crystal; space group; case; theory; N(E) within ~0.4 eV of E_F [states/eV per atom]
PtPd3; P-6m2; -; HSE12s; 1.244
Co4AgSe8; I-4m2; neutral Se self-interstitial (Se_i), supercell of 26 atoms; LDA; 0.592
Hf3Co2Cu3; P31m; Rh dopant on a Co site (RhCo), 1/6 substitution; BEEF-vdW; 0.741
ZrCoSi; Pnma; Ge dopant on a Si site (GeSi), doped with 12.5% germanium; PBEsol; 0.710